r2SCAN gives BiGaSeO6 (P312) an average volume per atom of 12 A^3/atom.
PBEsol gives Ag3VF7 (Cm) an average volume per atom of 14 A^3/atom.